Simulation summary

Mg4B15Ge (#1), distant dopant pair; r²SCAN+rVV10; calculated gap between filled and empty levels: 0.000 eV